At the LAK on r2SCAN geometries level, an O atom (bonded to 1 In, 1 Ga and 1 Zn; 2.61 Å from the defect) at an O vacancy holding two H (charge +2; as one H on metal and a hydroxyl; the missing O was bonded to 2 In, 1 Ga and 1 Zn; nearest metals In at 2.0 Å, Zn at 2.1 Å, Ga at 2.3 Å, In at 2.8 Å and Zn at 3.2 Å) in InGaZnO4 (amorphous) (remark: such values missed their lab check; a learned potential made the glass) shows a ¹⁷O quadrupolar coupling constant C_Q of 4.14 MHz.